DFT results

| compound | space group | functional | vibrational free energy F_vib at T = 50 K [meV per atom] | vibrational free energy F_vib at T = 100 K [meV per atom] | vibrational free energy F_vib at T = 200 K [meV per atom] | vibrational free energy F_vib at T = 298 K [meV per atom] | vibrational free energy F_vib at T = 600 K [meV per atom] | vibrational free energy F_vib at T = 1000 K [meV per atom] |
|---|---|---|---|---|---|---|---|---|
| GeO | Pmn21 | r²SCAN+rVV10 | 54 | 51 | 38 | 17 | -87 | -281 |
| LiNO3 | R-3c | r²SCAN | 102 | 101 | 94 | 80 | 7 | -138 |
| V2MoF8 | C2/m | r²SCAN+U | 53 | 51 | 40 | 21 | -78 | -266 |
| Nd2Te3 | Pnma | r²SCAN+rVV10 | 18 | 11 | -18 | -59 | -229 | -513 |
| NiIr2F9 | P321 | r²SCAN+U | 54 | 52 | 39 | 19 | -83 | -276 |
| WTeO6 | R-3 | r²SCAN | 76 | 75 | 68 | 54 | -23 | -179 |
| BiGaTe | Pm | r²SCAN+rVV10 | 19 | 10 | -21 | -63 | -237 | -528 |
| BaGe(BO3)2 | R-3 | r²SCAN | 98 | 97 | 89 | 75 | 4 | -142 |
| alpha-TiNI | Pmmn | r²SCAN+rVV10 | 53 | 49 | 34 | 10 | -102 | -306 |
| Sr3CoN3 | P63/m | r²SCAN | 48 | 46 | 32 | 8 | -102 | -306 |
| trigonal SbI3 | - | r²SCAN+rVV10 | 12 | 1 | -37 | -87 | -284 | -606 |
| α-Y2NCl3 | - | r²SCAN | 40 | 37 | 20 | -7 | -129 | -350 |